First-principles data

Within r2SCAN meta-GGA, Ti₂RhSe₄ (C2/m) is found to have a shear modulus of elasticity of 48.7 GPa, a Young's modulus of elasticity of 124 GPa, a Poisson ratio of 0.27, a ρ_calc of 6.40 g/cm^3, a B of 91.0 GPa and a universal anisotropy index A^U of 0.26.